1. interstitial H near the interface of nitrided SiO2 on the polar faces of 4H-SiC, 1.2 Å into the amorphous SiO2 from interface 2, the C face, (000-1), of 4H-SiC against nitrided SiO2, bonded to 1 N at charge +1, bonded to 1 C at charge -1: r²SCAN (remark: one site in one model; shallow levels aren't counted; probably a metastable form) stable charge state at the VBM of 4H-SiC 1 e, thermodynamically stable charge state with the Fermi level at the 4H-SiC CBM -1 e